Computed values

formula & space group & case & theory & density of states within about 0.4 eV of the Fermi energy [states/eV per atom] \\
\hline
orthorhombic Al$_2$In$_2$NAs$_3$ & Amm2 & neutral Al-on-As antisite defect (site 1 of 2), supercell size: 32 atoms & GGA-PBEsol & 0.187 \\